Computed values

KCuO2 [Cmcm], (1 0 0) surface plane, 4.5 Å film / hybrid DFT (HSE06) / specific surface energy: 0.20 J/m^2
TiPdSi [P-62m], (10-10) surface, 9.2 Å film / DFT (r2SCAN) / specific surface energy: 2.16 J/m^2